{"compound": "Sc4AuAg2Al", "space_group": "R-3m", "method": "DFT-LDA", "remark": "doubtful: it includes the strain energy of another functional's geometry", "formation energy from the elements [eV/atom]": -0.5}
{"compound": "Ga2Al3Sb5", "space_group": "Cm", "method": "HSE06 hybrid DFT", "formation energy from the elements [eV/atom]": -0.3}
{"compound": "SrZrNi2Sb2", "space_group": "R3m", "method": "WC", "remark": "doubtful: it includes the strain energy of another functional's geometry", "formation energy from the elements [eV/atom]": -0.7}
{"compound": "Hf4NiPd7Zn4", "space_group": "P-43m", "method": "HSE06 hybrid DFT", "formation energy from the elements [eV/atom]": -0.7}
{"compound": "Hg2PbSiP4", "space_group": "I-4", "method": "HSE06 hybrid DFT", "formation energy from the elements [eV/atom]": 0.0}
{"compound": "Li4H16As3PC4O12", "space_group": "P1", "method": "rVV10", "remark": "doubtful: the cell isn't fully relaxed", "formation energy from the elements [eV/atom]": -1.1}
{"compound": "Cd4SnS5", "space_group": "R-3m", "method": "MACE-MPA-0 (machine-learned potential)", "formation energy from the elements [eV/atom]": -0.5}
{"compound": "LaRuMnSi2", "space_group": "I-4m2", "method": "DFT-LDA", "remark": "doubtful", "formation energy from the elements [eV/atom]": -0.7}
{"compound": "Ga2Al2NAs3", "space_group": "P3m1", "method": "PBEsol+D3", "remark": "doubtful: it includes the strain energy of another functional's geometry", "formation energy from the elements [eV/atom]": -0.4}
{"compound": "Mg4RuAg3", "space_group": "P4/mmm", "method": "r2SCAN meta-GGA", "formation energy from the elements [eV/atom]": -0.1}
{"compound": "Cs2LiRhF6", "space_group": "Fm-3m", "method": "r2SCAN meta-GGA", "formation energy from the elements [eV/atom]": -2.6}
{"compound": "Cd2SnSe3", "space_group": "P-3m1", "method": "r2SCAN meta-GGA", "formation energy from the elements [eV/atom]": -0.6}